According to transition-state theory on ωB97M-V//r2SCAN+rVV10, the reaction O-[C3H9Si]* + TiBr4 → O-TiBr3* + [C3H9Si]Br at a full inhibitor layer of (dimethylamino)trimethylsilane (bound by SiMe3(NMe2) + H* → SiC3H9* + C2H7N; 0.7 per nm²) on methylated amorphous SiO2 (a model of SiOCH), with 2.8 Si-CH3 and 1.4 OH per nm² (1.45 nm² cell, gas at 10 Pa) (remark: not checked against measurements; one patch of a glass that a learned potential made; the slab may have a lower form; with estimated vibrations) has a log10 of the rate constant of the reaction from the adsorbed state in s⁻¹ (400 °C) of 0.3.

At the transition-state theory on HSE06-D3(BJ)//r2SCAN+rVV10 level, the reaction N-H* + Ru(tmm)(CO)3 → N-Ru(CO)3(tmm·H)* (Ru(tmm)(CO)3 = tricarbonyl(trimethylenemethane)ruthenium) at a full inhibitor layer of acetic acid (bound by AcOH + NH2* → C2H3O2* + NH3; 4.3 per nm²), less one molecule per cell, on amorphous Si3N4 with 4.3 NH2 and 4.3 NH per nm² (1.16 nm² cell, gas at 10 Pa) (remark: not checked against measurements; from a constrained structure, not a true saddle; its edge-sharing tetrahedra may be unusually reactive; one patch of a glass that a learned potential made; the slab has a lower form; the true top may be higher; with estimated vibrations) shows a log10 of the rate constant of the reaction from the adsorbed state in s⁻¹ (250 °C) of -1.9.

At the transition-state theory on ωB97M-V//r2SCAN+rVV10 level, the reaction O-[C4H12NSi]* + HfI4 → O-HfI3* + [C4H12NSi]I at a full inhibitor layer of bis(dimethylamino)dimethylsilane (bound by SiMe2(NMe2)2 + H* → SiC4H12N* + C2H7N; 1.7 per nm²) on OH-terminated amorphous HfO2 (6.7 OH nm⁻²) (lateral cell area 1.19 nm², under 10 Pa of gas) (remark: not checked against measurements; an unconfirmed saddle; one patch of a glass that a learned potential made; with estimated vibrations) shows a log10 of the rate constant of the reaction from the adsorbed state in s⁻¹ (250 °C) of -4.7.